With HSE, we obtain for CsSnClI2 (No. 47) (-1.5% uniaxial strain along [010]) a computed smallest direct gap of 2.404 eV.
Calculations on BaZrS2 (No. 166) with GGA-PBE yield a density of states within about 0.2 eV of the Fermi level of 0.514 states/eV per atom and a mean Fermi velocity of 3.905 10⁵ m/s.
Calculations on CdZn2O3 (Imm2) (+1.5% biaxial strain in the (001) plane, other dimensions held) with PET-MAD-S 1.6 (machine-learned potential) yield a lowest optical phonon at the zone centre (negative if imaginary) of 85.52 cm⁻¹.
Calculations on ordered Sn0.125Ge0.125Si0.75 (No. 160) with GFN1-xTB (tight binding) yield an elastic constant C44 of 35.35 GPa, a Poisson's ratio (Hill average) of 0.305, a Vickers hardness (empirical estimate) of 5.571 GPa, a longitudinal speed of sound in a polycrystal of 6.394 km/s, a transverse speed of sound in a polycrystal of 3.387 km/s and an elastic Debye temperature of 395.0 K.